DFT results

According to r²SCAN, FeSb [P6$_3$/mmc, hexagonal] (nonmagnetic calculation) has a density of states within about 0.4 eV of the Fermi level of 1.220 states/eV per atom.